First-principles data

Cu6GaSn (No. 25) | GGA-PBE (remark: doubtful: the k-mesh, or the interpolation on it, may be too coarse) | electronic density of states near the Fermi level (within about 0.2 eV): 0.280 states/eV per atom